We ran DD-PBE0 on HSE06 geometries on Si on Ge's site next to a vacancy of Ge in rutile GeO2 (space group P42/mnm) (charge -2, spin 1, about C1 symmetry, nucleus: O with 2 Ge at 1.90 to 1.91 Å, with the most spin) (remark: the sign means little, as η is near 1) and found that its quadrupole coupling eQVzz/h of ¹⁷O is -13.4 MHz.

When a nearest-neighbor Y_{Al}–Mg_{Al} pair in α-Al2O3 (charge +1, spin 1, about C1 symmetry, nucleus: O with 4 Al at 1.88 to 2.05 Å, 2.44 Å from the atom with the most spin) is calculated with r2SCAN on HSE06 geometries, the quadrupole coupling eQVzz/h of ¹⁷O is -1.53 MHz and the net spin on the atom (in its Voronoi cell) is 0.189 electrons.